First-principles data

(100) Cu2SiSeTe2 surface (#36), thickness t = 12.2 Å | DFT-r2SCAN | ionization potential (IP) 4.7 eV
LiO2Cl, S_Cl in a sheet, sublattice concentration 1/8 | PET-OMat-S (machine-learned potential) | ΔE_sub -2.3 eV
RuAg2Br6 (#148), two-dimensional (2D) nanosheet, 2 layers thick | r²SCAN+D3(BJ) | work function Φ 6.2 eV
WSTe (#160), two-dimensional (2D) nanosheet, layer number N = 1 | MGGAC (remark: doubtful) | electron affinity (EA) 4.6 eV